Computed values

1. Cl on the Si site at the (111) twin boundary in MnP-type NiSi, segregation site: most open Si, boundary area per solute atom = 1.14 nm²: r²SCAN (remark: not checked against measurements) solute binding energy relative to a substitutional site in bulk NiSi, negative if bound -0.55 eV